Simulation summary

interstitial O near the interface of HfO2 on Si(001) (0.5 Å into the amorphous HfO2 from interface 1, the upper (001) face of Si against HfO2, bonded to 1 Hf + 2 Si at charge 0, bonded to 1 Hf + 1 Si at charge -2) was studied in HSE06 (remark: one site in one model; shallow levels aren't counted; the defect moves or rebonds away from this site), where its stable defect charge state q from VBM to CBM of Si equals 0.00 e.
Within r2SCAN+rVV10, a shorted capacitor of wurtzite Al0.67Sc0.33N (0001) on Al(111) and under Ru(0001) (8 cation planes thick, ordered alloy with zigzag chains of the rarer cation, fcc Al and hcp Ru strained to fit the film, abrupt single-domain model, polarized toward the top interface, planes counted from the interface that the polarization points away from) (remark: not checked against measurements; an electrode reconstructed) is found to have an average cation Bader charge in cation layer 1 of 2.22 e, an average cation Bader charge in cation layer 2 of 2.23 e, an average cation Bader charge in cation layer 3 of 2.22 e, an average cation Bader charge in cation layer 4 of 2.23 e, an average cation Bader charge in cation layer 5 of 2.23 e and an average cation Bader charge in cation layer 6 of 2.23 e.
the aqueous conversion of [Sn(HPO4)(OH)(H2O)]⁻ (distorted trigonal pyramidal, singlet, ligand bound by 1 phosphoryl O, protonated at phosphoryl O) to [Sn(H2PO4)(OH)2]⁻ (trigonal pyramidal, singlet, ligand bound by 1 phosphoryl O, protonated at phosphoryl O ×2) (balanced by liquid water; ligand, in any protonation state: phosphate) was studied in r2SCAN-D4/SMD//B3LYP-D4 with no outer waters (remark: not checked against measurements), where its standard ΔG at 25 °C equals -7.4 kJ mol⁻¹.
Cᵢ-C_Si in 4H-SiC (4H polytype, charge +1, spin 1/2, on the quasi-cubic site of Si, about Cs symmetry, nucleus: Si with 4 C at 1.87 to 1.89 Å, 2.75 Å from the atom with the most spin, mean of 2 alike) was studied in HSE06, where its ∫(ρ↑ − ρ↓) dV over the atom's Voronoi cell equals 0.028 electrons, its Ns↑ − Ns↓ in the atom's PAW sphere equals 0.006 electrons, its p-orbital spin population in the atom's PAW sphere equals 0.013 electrons and its atomic d spin population ρd (PAW sphere) equals 0.003 electrons.
Within CCSD(T)//ωB97X-D3(BJ), the gas-phase dissociation PGMEA → CH3CHOC(O)CH3 + CH2OMe (parent molecule: 1-methoxy-2-propyl acetate) (remark: not checked against measurements) is found to have a D_0 of 3.65 eV.
Within ωB97X-D3(BJ), the reactant adduct in the vapor-phase protolysis step Ti(NH₂)₂Cl₂ + NH₃ → Ti(NH₂)₃Cl + HCl (singlet state) is found to have an entropy minus the summed entropies of the isolated reactants, all at 1 bar and 298 K of -150.9 J/(mol K) and a total Hirshfeld charge of the reactant 1 fragment of -0.23 e.
Within DD-PBE0 on HSE06 geometries, Ta_Hf-F_O in ordered Hf₀.₅Zr₀.₅O₂ (Pc, No. 7) (polar orthorhombic phase, Hf and Zr in alternate (001) planes, charge -1, spin 1/2, on the O site with 2 Hf and 2 Zr at a mean 2.19 Å, about C1 symmetry, nucleus: Zr with 6 O at 1.99 to 2.29 Å and 1 F at 2.33 Å, 3.88 Å from the atom with the most spin) (remark: hardly checked against measurements for such a metal; this charge is never the stable one; the isotropic part is numerically unsure by about 3 MHz; the isotropic part lacks core polarization) is found to have a ⁹¹Zr Fermi contact term A_iso of -7.65 MHz.
Within PBEsol on HSE06 geometries, Sc_Ga-As_N in hexagonal GaN (charge +2, spin 1, about Cs symmetry, nucleus: Sc with 4 N at 2.04 to 2.26 Å, 1 As at 2.52 Å and 3 Ga at 2.73 Å, part of the defect, 2.52 Å from the atom with the most spin) (remark: transition-metal guests' couplings missed their lab check) is found to have an a_iso(⁴⁵Sc) of -8.48 MHz and a ⁴⁵Sc dipolar hyperfine coupling constant T (A∥ = a_iso + 2T) of -0.86 MHz.
Ge(100)-(2×1):H,OH (one OH and one H per dimer, every OH on the same side of the row) after substituting F for 1.6 OH per nm² (periodic surface cell, 1.28 nm² in area) was studied in rev-vdW-DF2//r2SCAN+rVV10 (remark: r2SCAN+rVV10 missed its lab check on level shifts), where its modification-induced vacuum level shift, measured against the potential deep inside the slab equals 0.52 eV.
Within ωB97X-D3(BJ), the transition state of the gas-phase protolysis Ru(C2H5)Cp(CO)2 + CH3CH2OH → Ru(CH3CH2O)Cp(CO)2 + C2H6 (singlet pathway) is found to have a d(H–C) of the forming bond of 1.30 Å and a H–C Mayer bond order (forming bond) of 0.52.
Within ωB97M-V/C-PCM//B3LYP-D4, the aqueous cleavage of the Si-C bond of SiF3-C6H5 (a cluster model of a low-k film, as made or after a plasma) by F⁻ (3 further explicit waters, etchant at 1 mol/L, associative path) (remark: this method missed its lab check) is found to have a Gibbs free energy barrier at 25 °C (largest rise from the reactants or any preceding minimum) of 112.1 kJ mol⁻¹ and a log10(k_Eyring/s⁻¹) per bond at 25 °C with 1 mol/L etchant of -6.8.
The etch step (*O)3SiF + HF(g) + H2O(g) → (*O)2SiF2 + *OH + H2O(g) (HF breaking the Si-O back bond, with H2O as the proton's relay; biaxially strained by -2%) on low-cristobalite SiO₂(101) carrying 4.9 single silanol (≡Si–OH) sites per nm² (simulation box with 1.57 nm² in-plane area) was studied in transition-state theory on rev-vdW-DF2//r2SCAN+rVV10 (remark: r2SCAN+rVV10 missed its lab check on barriers; the products lie above the transition state), where its base-10 logarithm of the first-order rate constant in s⁻¹ for reaction of the adsorbed reactant at 25 °C equals -10.1, its base-10 logarithm of the first-order rate constant in s⁻¹ for reaction of the adsorbed reactant at 250 °C equals -0.9 and its base-10 logarithm of the first-order rate constant in s⁻¹ for reaction of the adsorbed reactant at 600 °C equals 4.0.
The band of the O-H stretch of OH bonded to Ga and In (one mode per cell) at the reacting site after the step O-SiH2(NHtBu)* + H2O → O-SiH2(OH)* + tBuNH2 (earlier: SiH2(NHtBu)2 binds at O-H and loses NHtBu as tBuNH2) on a-InGaZnO₄ (6.9 OH/nm²) (computational cell 1.2 nm² in area) was studied in rev-vdW-DF2 (remark: not checked against measurements; one small patch, and a learned potential made the glass; the product may have lower forms), where its integrated IR absorption intensity per cell, polarised along the surface normal equals 17 km/mol.
A Zn atom (bonded to 4 O; 2.50 Å from the defect) at an O vacancy with one H 3.5 Å away (charge -1; as H on metal; the missing O was bonded to 1 In and 3 Zn; the metals nearest to the vacant site are Zn at 1.5 Å, Zn at 2.0 Å, Zn at 2.1 Å, In at 2.1 Å and In at 3.5 Å) in amorphous InZnO_x (In/Zn = 1/3) was studied in LAK on r2SCAN geometries (remark: such values missed their lab check; a learned potential made the glass; it may ionize in a larger cell; metals trap two of the electrons, and in HSE06 such forms are almost never as stable as charge +1; the sign means little, as η is near 1), where its ⁶⁷Zn quadrupole coupling C_Q (eQV_zz/h) equals 20.2 MHz.
The band of the Hf-O stretch of OH bonded to Hf and Zr (one mode per cell) at the reacting site after the step O-H* + ZrCl4 → O-ZrCl3* + HCl on (1̄11) facet of monoclinic HfO₂ hydroxylated to 2.3 terminal and 2.3 bridging OH sites per nm² (computational cell 1.3 nm² in area) was studied in rev-vdW-DF2 (remark: not checked against measurements; the product may have lower forms; less sure, as it couples to atoms that were held), where its integrated IR absorption intensity per cell, polarised along the surface normal equals 9.5 km/mol.
One impact of a neutral 25 eV Xe atom on monolayer of WSe2 (incident along the normal, aimed at a point 0.1 Å from the highest W atom, on a line that passes 1.84 Å from Se at the top and 1.87 Å from Se at the top, slab at 0 K, depths below the host's highest atom, negative above it) was studied in r2SCAN molecular dynamics (remark: one trajectory, not a mean), where its instantaneous depth of the bombarding particle 1.3 fs into the trajectory equals -3.82 Å, its instantaneous depth of the bombarding particle 11.6 fs into the trajectory equals -3.20 Å, its instantaneous depth of the bombarding particle 22.3 fs into the trajectory equals -2.55 Å, its instantaneous depth of the bombarding particle 33.5 fs into the trajectory equals -1.90 Å, its instantaneous depth of the bombarding particle 46.2 fs into the trajectory equals -1.27 Å and its instantaneous depth of the bombarding particle 52.7 fs into the trajectory equals -1.02 Å.